Simulation summary

Calculations on Cl at the Cu Σ3 (111)[11̄0] symmetric tilt GB (fcc) (lowest-energy site, one solute atom per 0.66 nm²) with r²SCAN yield a nearest Cu neighbor distance of the Cl solute of 2.58 Å, a Bader charge of the Cl solute of -0.60 e and a V_Vor(Cl solute) of 12.6 Å³.